- ScBiFe2O6 in R3, Co substituting for Fe (site 2 of 2), 7.14% Co: r2SCAN unit cell dimension a 5.384 Å, c-axis length 13.97 Å, ⟨d⟩ from the doped site to its 6 NNs 1.965 Å, volume change per atom -0.918 %
- Ag3BiS2Se2 in P1: mTASK density of electronic states g(E) within roughly 0.4 eV on either side of the Fermi level 0.487 states/eV per atom
- Ta2TiK3O9 in P-3m1, trigonal, neutral oxygen vacancy defect (Vac_O) (next to 2 Ta), 30-atom cell, chemical potentials of the pure elements: r2SCAN+D3(BJ) defect formation enthalpy ΔHf 0.40 eV
- ZnBa2O3 in C2/c, monoclinic, ruthenium at the zinc position (Ru_Zn), 1 in every 4 substituted: r2SCAN (remark: doubtful: a missing or small moment may come from starting with too little spin, or none) total spin moment per cell 2 μB, maximum site-projected spin moment 1.215 μB
- Fe7PdB4 in Immm, close pair: HSEsol density of electronic states g(E) within roughly 0.4 eV on either side of the Fermi level 0.312 states/eV per atom, near-EF spin polarization -27.78 %, total spin moment per cell 36.55 μB, maximum site-projected spin moment 3.008 μB
- ordered VSe0.5S0.5 in Pmc2_1, orthorhombic: PBEsol mean atomic volume 14.2 Å^3/atom
- Mo3Ta4 in R-3m, rhombohedral, neutral antisite molybdenum on the tantalum sublattice (Mo_Ta) (site 1 of 2), Mo-rich environment, 28 atoms per supercell: r2SCAN defect formation enthalpy ΔHf -0.51 eV
- Ga2AlAs3 in P21, neutral As vacancy (next to 1 Al and 3 Ga), 72-atom cell, from the pure elements: r2SCAN+D3(BJ)-ATM (remark: doubtful: it includes the strain energy of another functional's geometry) defect formation enthalpy ΔHf 3.94 eV
- Sn4Ni2Pd(001) in C2/m, monoclinic, 15.2-Å-thick slab: HSE06 (remark: doubtful: it includes the strain energy of another functional's geometry) surface formation energy 1.05 J m-2
- ZnNi2Mn in Fm-3m, cubic, neutral nickel vacancy defect (Vac_Ni), supercell of 32 atoms: PBEsol density of electronic states g(E) within roughly 0.4 eV on either side of the Fermi level 0.584 states/eV per atom, near-EF spin polarization -16.78 %, total spin moment per cell 33.48 μB, maximum site-projected spin moment 3.380 μB
- PdBaP in P-6m2, hexagonal, neutral phosphorus vacancy defect (Vac_P), 24-atom cell, chemical potentials of the pure elements: r2SCAN+SOC (remark: doubtful) defect formation enthalpy ΔHf 2.31 eV
- chalcopyrite CuBSe2, zirconium at the copper position (Zr_Cu), 1 in every 8 substituted: PBEsol total spin moment per cell 1.076 μB, maximum site-projected spin moment 0.435 μB
- U2Ir2Sn in P4/mbm: BEEF-vdW (remark: doubtful: it includes the strain energy of another functional's geometry) formation energy per atom -0.54 eV per atom
- ordered HgSn0.5Si0.25Ge0.25As2 in Amm2, orthorhombic: BEEF-vdW (remark: doubtful: it includes the strain energy of another functional's geometry) mixing enthalpy with respect to I-42m Hg2SnSiAs4 and I-42m Hg2SnGeAs4 1.137 meV per atom
- TiGaCr3Se8 in R3m, rhombohedral, neutral selenium vacancy defect (Vac_Se) (next to 3 Cr), 26-atom cell, chemical potentials of the pure elements: r2SCAN+rVV10 (remark: doubtful: it includes the strain energy of another functional's geometry) defect formation enthalpy ΔHf 2.62 eV
- NaH4O2I in P-1, triclinic, selenium at the iodine position (Se_I), 1 in every 6 substituted: r2SCAN+D3(BJ)-ATM total spin moment per cell 1 μB, maximum site-projected spin moment 0.507 μB